{"formula": "gas-phase ion-pair formation e⁻ + Cu(OH)(iPr-amd) → Cu(OH)⁻ + iPr-amd⁺ (rearranged) + e⁻", "case": "iPr-amd: N,N'-diisopropylacetamidinato", "xc": "PBE0-D3(BJ)//ωB97X-D3(BJ)", "remark": "not checked against measurements", "0 K thermochemical threshold energy [eV]": 7.46}
{"formula": "gas-phase dissociative ionization e⁻ + Hf(NMe2)(OH) → Hf(OH) + NMe2⁺ (rearranged) + 2 e⁻", "xc": "ωB97M-V//ωB97X-D3(BJ)", "remark": "not checked against measurements", "0 K thermochemical threshold energy [eV]": 9.60}
{"formula": "the gas-phase ion-pair formation e⁻ + BMe2(StBu) → BMe2⁺ + StBu⁻ + e⁻", "xc": "CCSD(T)//ωB97X-D3(BJ)", "remark": "not checked against measurements", "0 K thermochemical threshold energy [eV]": 8.53}
{"formula": "the gas-phase dissociative electron attachment e⁻ + SbCl2(NEtMe) → SbCl2 + NEtMe⁻", "xc": "PBE0-D3(BJ)//ωB97X-D3(BJ)", "remark": "not checked against measurements", "0 K thermochemical threshold energy [eV]": 1.79}